## orthorhombic magnesium cadmium zinc sulfide (Mg2CdZn2S5) (space group Cmc2_1, orthorhombic), (110)-oriented surface
r2SCAN results
E_surf: 0.53 J/m²

## (110) tetragonal Co9Si4B2 surface (space group I-42m, tetragonal)
r2SCAN results
E_surf: 2.41 J/m²

## (001) triclinic Ba3SrCa2W2O12 surface (space group P1, triclinic)
r2SCAN+rVV10 results
E_surf: 1.32 J/m²

## BeSnAsP (space group Cc), (021) surface
r2SCAN+rVV10 results
E_surf: 1.09 J/m²

## (311) rock-salt lead selenide surface
r2SCAN+rVV10 results
E_surf: 0.48 J/m²

## Mg7In5 (space group Cmmm), (130) surface
r2SCAN results
E_surf: 0.71 J/m²

## (11-20) rhombohedral Mg2TeSe surface (space group R3m, rhombohedral)
r2SCAN results
E_surf: 0.40 J/m²

## orthorhombic samarium niobium boride (SmNbB4) (space group Cmmm, orthorhombic), (110)-oriented surface
r2SCAN results
E_surf: 2.36 J/m²

## hexagonal hafnium gallium carbide (Hf2GaC) (space group P6_3/mmc, hexagonal), (0001)-oriented surface
r2SCAN results
E_surf: 2.20 J/m²

## TlBa2NbO6 (space group C2/m), (111) surface
r2SCAN results
E_surf: 1.01 J/m²

## tetragonal calcium cobalt arsenide (CaCo2As2) (space group I4/mmm, tetragonal), (001)-oriented surface
r2SCAN results
E_surf: 0.84 J/m²

## (310) tetragonal Nd-Cd compound NdCd6 surface (space group I4/mmm, tetragonal)
r2SCAN results
E_surf: 0.72 J/m²

## orthorhombic calcium lead zirconium oxide (CaPbZr2O6) (space group Pmc2_1, orthorhombic), (100)-oriented surface
r2SCAN results
E_surf: 0.74 J/m²

## (130) orthorhombic La-Ag-Ga compound LaAg4Ga2 surface (space group Cmmm, orthorhombic)
PBEsol results
E_surf: 1.10 J/m²

## Nb5GeB2 (space group I4/mcm), (001) surface
r2SCAN results
E_surf: 2.44 J/m²

## CaAg2Te2 (space group P-3m1), (10-12) surface
r2SCAN results
E_surf: 0.31 J/m²

## Nd3InS6 (space group Pnnm), (010) surface
r2SCAN+rVV10 results
E_surf: 1.07 J/m²

## monoclinic sodium zinc platinum oxide (Na2ZnPtO4) (space group P2/c, monoclinic), (121)-oriented surface
r2SCAN results
E_surf: 1.08 J/m²

## ScCuSi (space group P-62m), (20-21) surface
r2SCAN results
E_surf: 1.67 J/m²

## Rh3ZnAl2 (space group P4/mmm), (001) surface
r2SCAN results
E_surf: 2.14 J/m²

## Li2Pr2Cu15 (space group R-3m), (01-15) surface
r2SCAN results
E_surf: 1.37 J/m²

## (31-1) monoclinic Ca2Ge3O8 surface (space group C2/m, monoclinic)
r2SCAN results
E_surf: 0.82 J/m²

## rhombohedral AgSbTe2 (silver antimony telluride) (space group R-3m, rhombohedral), (10-14)-oriented surface
r2SCAN+rVV10 results
E_surf: 0.40 J/m²

## hexagonal yttrium indium nitride (Y4InN3) (space group P6_3/mmc, hexagonal), (10-12)-oriented surface
r2SCAN results
E_surf: 1.41 J/m²